According to optPBE-vdW, HfZrS4 (Cm) (remark: doubtful: it includes the strain energy of another functional's geometry) has a ZrS₂–HfS₂ mixing energy (P63mc endmembers as reference) of 0.713 meV atom⁻¹.